Calculated properties

Task: estimate the r2SCAN+rVV10 result for a (110)-oriented Ge1 In4 Te5 surface (I4/m, no. 87).
Answer: work function 4.31 eV

Task: estimate the DFT-r2SCAN result for the (110) surface of Zr6Os2Ir (I4/mmm).
Answer: work function 3.81 eV

Q: What does DFT-r2SCAN give for a (001)-oriented Ca1 Hf1 Sb1 surface (P4/nmm, no. 129)?
A: The work function is 2.32 eV.

Task: estimate the DFT-r2SCAN result for a (101)-oriented Al2 Ga1 Sc1 surface (P4/mmm, no. 123).
Answer: work function 4.06 eV

Task: estimate the DFT-r2SCAN result for a (031)-oriented O1 Zr2 surface (Pnnm, no. 58).
Answer: work function 3.03 eV

Task: estimate the DFT-r2SCAN result for a (01-18)-oriented Nb1 W3 surface (R-3m, no. 166).
Answer: work function 4.69 eV

Task: estimate the DFT-PBEsol result for a (10-10)-oriented Hf2 Rh1 Sb3 Ti3 surface (P63/mcm, no. 193).
Answer: work function 4.22 eV

Q: What does DFT-r2SCAN give for a (10-10)-oriented Cu3 Ga1 surface (P63/mmc, no. 194)?
A: The work function is 4.60 eV.

Q: What does r2SCAN+rVV10 give for a (001)-oriented Al1 Hf3 S6 surface (I41/amd, no. 141)?
A: The work function is 4.17 eV.

Q: What does DFT-r2SCAN give for a (112)-oriented Ag2 Ca1 Si2 surface (I4/mmm, no. 139)?
A: The work function is 4.23 eV.

Q: What does DFT-r2SCAN give for a (10-10)-oriented B2 C2 W3 surface (P63/mmc, no. 194)?
A: The work function is 4.81 eV.

Q: What does DFT-r2SCAN give for a (30-32)-oriented Dy1 In1 Pt1 surface (P-62m, no. 189)?
A: The work function is 3.75 eV.

Task: estimate the DFT-r2SCAN result for a (061)-oriented Er1 Ni1 Si2 Zn1 surface (Cmmm, no. 65) (non-spin-polarized).
Answer: work function 3.98 eV

Q: What does DFT-r2SCAN give for a (911)-oriented Bi2 Ca1 F10 Sr6 surface (Cmmm, no. 65)?
A: The work function is 2.55 eV.

Task: estimate the r2SCAN+D4 result for the (10-11) surface of Ta2C (R-3m).
Answer: work function 4.25 eV

Q: What does r2SCAN+rVV10 give for a (001)-oriented Au2 Zn3 surface (Cmcm, no. 63)?
A: The work function is 4.81 eV.

Q: What does DFT-r2SCAN give for the (001) surface of orthorhombic NiGe (Pnma) (no spin)?
A: The work function is 4.55 eV.

Task: estimate the DFT-r2SCAN result for a (101)-oriented As7 Ge1 Si8 surface (P2/m, no. 10).
Answer: work function 5.09 eV

Q: What does DFT-r2SCAN give for the (112) face of Nb5Si3 (pentaniobium trisilicide) (I4/mcm, no. 140)?
A: The work function is 3.66 eV.

Task: estimate the r2SCAN+rVV10 result for a (010)-oriented Ag2 H2 Pt1 surface (Cmcm, no. 63).
Answer: work function 4.68 eV

Task: estimate the DFT-r2SCAN result for the (112) surface of Pt5SiSb (P4/mmm).
Answer: work function 5.19 eV

Q: What does r2SCAN+rVV10 give for the (001) face of TaSe3 (tantalum triselenide) (P21/m, no. 11)?
A: The work function is 5.60 eV.

Q: What does DFT-r2SCAN give for a (041)-oriented B4 Co1 Mg1 surface (Pbam, no. 55) (non-spin-polarized)?
A: The work function is 4.57 eV.

Q: What does r2SCAN+rVV10 give for a (031)-oriented Bi2 Sb1 surface (Pmma, no. 51)?
A: The work function is 4.16 eV.

Task: estimate the DFT-PBEsol result for a (10-12)-oriented C4 Mo2 Ti2 V1 surface (P-3m1, no. 164).
Answer: work function 3.86 eV

Q: What does DFT-r2SCAN give for the (201) surface of Nb2CoB2 (P4/mbm)?
A: The work function is 4.48 eV.

Q: What does DFT-r2SCAN give for the (110) surface of IrO2 (P42/mnm)?
A: The work function is 6.02 eV.

Q: What does DFT-r2SCAN give for a (112)-oriented Ga2 Mo1 Nb1 Zn4 surface (P4/mmm, no. 123)?
A: The work function is 4.66 eV.

Q: What does DFT-r2SCAN give for a (112)-oriented CaBe2Ge2-type PrIr2Si2 surface?
A: The work function is 4.00 eV.

Task: estimate the DFT-r2SCAN result for the (112) surface of Ni2Al3Si (P-4m2) (no spin).
Answer: work function 4.62 eV

Task: estimate the r2SCAN+rVV10 result for the (100) surface of W5Mo (Cmmm).
Answer: work function 4.89 eV

Q: What does r2SCAN+rVV10 give for a (11-20)-oriented Au2 Bi3 surface (P63/mmc, no. 194)?
A: The work function is 4.25 eV.